Calculated properties

N12 gives a (10-10) slab of PdSn (#194) (10.6 Å film) a WF of 4.02 eV.
HSE06 gives a (110) slab of MgSc4Zr (#123) (11.3 Å film) a D(E) averaged from about 0.2 eV below to about 0.2 eV above E_F of 1.073 states/eV per atom.
HSE06 predicts that GaAl2P3 (#156) has a calculated largest gap near E_F of 2.386 eV and a calculated gap between the highest occupied and lowest unoccupied levels of 2.386 eV.
HSE06 predicts that a (101) thin film of Cu2Al5 (about 8 Å thick) (remark: doubtful) has a D(E) averaged from about 0.2 eV below to about 0.2 eV above E_F of 0.315 states/eV per atom.